DFT-r2SCAN gives Pd3Ni3GeSi2 (space group P-6) a heat of formation of -0.55 eV per atom.

DFT-HSE06 gives Zr7Cr (space group Cmmm) a heat of formation of 0.22 eV per atom.

DFT-r2SCAN predicts that CaFe2S4 (space group I4/m) has a heat of formation of -1.01 eV per atom.

AM05 predicts that ZnSiSb2 (space group Pna21) (remark: doubtful: it includes the strain energy of another functional's geometry) has a heat of formation of 0.06 eV per atom.